Compound; Space group; Case; Theory; Remark; Result
non-crystalline In–Ga–Zn oxide with [In]:[Ga]:[Zn] = 3:1:1; -; "nearest metal to an H on metal at an O vacancy holding one H (charge -1; with two electrons trapped on metals)"; HSE06 on r2SCAN geometries; "such values missed their lab check, which had only other elements; a learned potential made the glass; most sites may ionize in a larger cell; some sites include a lasting rearrangement of the glass; most sites are probably less stable than at charge +1"; "size of the quadrupole coupling C_Q of ¹¹⁵In (mean over 11 sites where that is In) 298 MHz; size of the quadrupole coupling C_Q of ¹¹⁵In (lowest of 11 sites where that is In) 162 MHz; size of the quadrupole coupling C_Q of ¹¹⁵In (highest of 11 sites where that is In) 459 MHz; scatter (1σ) of the size of the quadrupole coupling C_Q of ¹¹⁵In (over 11 sites where that is In) 80 MHz; size of the quadrupole coupling C_Q of ¹¹⁵In (mean over the 4 sites where it's bonded to 4 O and 1 H) 354 MHz; size of the quadrupole coupling C_Q of ¹¹⁵In (mean over the 6 sites where it's bonded to 5 O and 1 H) 262 MHz"
HfO2 + 3.12 at.% Y + 3.12 at.% V (cation basis), orthorhombic Pbca, antipolar; -; fully relaxed Hf30YVO64 supercell, one special quasi-random structure; r2SCAN+rVV10; not checked against measurements; "shortest edge of the pseudocubic cell 4.989 Å; middle edge of the pseudocubic cell 5.049 Å; longest edge of the pseudocubic cell 5.217 Å"
α-cristobalite SiO2(101) slab with single (Q3) silanols at a coverage of 4.9 nm⁻²; -; adsorbed product of the step O-Sb(NMe2)2* + H2O → O-Sb(NMe2)(OH)* + HNMe2 (earlier: Sb(NMe2)3 binds at O-H and loses NMe2 as HNMe2), surface concentration Γ = 0.61 nm⁻²; r2SCAN on r2SCAN+rVV10 geometries; the product may have lower forms; shift of the vacuum level by the adsorbate (relative to the adsorbate-free surface) -0.70 eV
near-interface V_O in an Al2O3/SiO2/Si(001) heterostructure; -; 0.0 Å into the amorphous SiO2 from interface 4, the lower (001) face of Si against SiO2, at a site bonded to 2 Si, Fermi level at the VBM of Si, against O2 molecules; HSE; "one site in one model; not checked against measurements"; formation energy (charge 0) 4.51 eV
In-Ga-O in the amorphous phase (In:Ga at. ratio 1:1); -; O atom (bonded to 2 In and 2 Ga at 1.89 to 2.27 Å), non-defective cell, melt-quench realization 5; r²SCAN; "such values missed their lab check; a learned potential made the glass"; "quadrupole coupling C_Q of ¹⁷O -3.17 MHz; field-gradient asymmetry η 0.43"
fluorinated bixbyite In2O3(111), with 3.4 F per nm²; -; ligand transfer F* + SiBr4 → Br* + SiFBr3, which hands Br to a top In atom (originally bonded to 3 O and 3 F), 1.78 nm² cell; rev-vdW-DF2//r2SCAN+rVV10; not checked against measurements; "reaction energy (from the separated reactants to the separated products) -1.02 eV; reaction energy (from the separated reactants to the adsorbed products, before desorption) -1.44 eV; desorption energy of the gaseous product 0.42 eV"
an N dangling bond (backed by two Ga and one Al) with added H near the interface of Si3N4 on the polar faces of Al0.25Ga0.75N; -; 1.1 Å into the Al0.25Ga0.75N from interface 2, the N face, (000-1), of Al0.25Ga0.75N against Si3N4; HISS; "one site in one model; a lower structure may be missing; not checked against measurements"; passivation reaction energy (negative if exothermic) exchanging atoms with H2 molecules (Fermi level at mid-gap of Al0.25Ga0.75N) -2.33 eV
gas-phase ligand exchange between NbH3Cl2 and BH3 to form NbH4Cl and BH2Cl; -; -; collision-limit rate theory on PBE0-D3(BJ)//ωB97X-D3(BJ); "not checked against measurements; no saddle was found, and the real rate may be far lower; the pair may be trapped as a complex"; "log10 of an upper bound on the rate constant in cm³ molecule⁻¹ s⁻¹ (100 °C, high-pressure limit) -23.6; log10 of an upper bound on the rate constant in cm³ molecule⁻¹ s⁻¹ (200 °C, high-pressure limit) -20.2; log10 of an upper bound on the rate constant in cm³ molecule⁻¹ s⁻¹ (300 °C, high-pressure limit) -18.1; log10 of an upper bound on the rate constant in cm³ molecule⁻¹ s⁻¹ (400 °C, high-pressure limit) -16.6"
nickel monoaluminide; Pm-3m; Cu on one Ni site paired with O displaced from the center of a second, vacant Ni site, CsCl prototype, 108-site cell, d_pair = 4.94 Å, d_sites = 4.05 Å, no host atom neighboring both defects, O adjacent to 4 Al + 1 Ni; r²SCAN; -; "change in the relaxation volume on pairing 0.1 Å³; largest displacement of a host atom 0.29 Å; Bader charge of Cu -1.38 e; shortest Cu-Al distance 2.50 Å; displacement of Cu off the lattice site 0.01 Å; Bader charge of O -1.71 e"
Ag(111) (clean surface); -; ordered monolayer of the thiol C11H22S (R-SH → RS* + ½ H2, R = undec-10-enyl), 5.56 molecules per square nanometre, with 2 in the computational cell; r2SCAN+rVV10 on rev-vdW-DF2 geometries; "not checked against measurements; without the metal adatoms that real thiolates bind"; reaction energy per molecule (from the uncoated surface and the gas, negative if favourable) -1.60 eV
reaction CHCCHO* + O* → CHCCO* + OH* on the Rh(100) surface; -; -; optB88-vdW//rev-vdW-DF2; the same calculation in rev-vdW-DF2 missed its lab check; activation barrier from the separately adsorbed reactants 1.18 eV
gas-phase ligand exchange between MoH(O)2Cl and SiH4 to form MoH2(O)2 and SiH3Cl; -; -; transition-state theory with Eckart tunneling on PW6B95-D3(BJ)//ωB97X-D3(BJ); not checked against measurements; "log10 of the rate constant in cm³ molecule⁻¹ s⁻¹ (100 °C, high-pressure limit) -24.9; log10 of the rate constant in cm³ molecule⁻¹ s⁻¹ (200 °C, high-pressure limit) -22.4; log10 of the rate constant in cm³ molecule⁻¹ s⁻¹ (300 °C, high-pressure limit) -20.8; log10 of the rate constant in cm³ molecule⁻¹ s⁻¹ (400 °C, high-pressure limit) -19.6"